Simulation summary

Within r2SCAN meta-GGA, CuSnZnMnSe4 [C2] is found to have a net magnetization of 0.5 μB per atom.

Within DFT-LDA, the (11-20) surface of Ta2NbVN4 [P-6m2] (7.2 Å film) is found to have a net magnetization of 0.1 μB per atom.

PbFCl-type CeOCl [P4/nmm] was studied in PBEsol+U, where its net magnetization equals 0.3 μB per atom.

the (100) monoclinic PtNi$_2$ surface [C2/m] (15.4 Å thick film) was studied in HSE06 hybrid DFT (remark: doubtful: the cells may be in different spin or electronic states, so their differences needn't come from the stated change), where its net magnetization equals 0.8 μB per atom.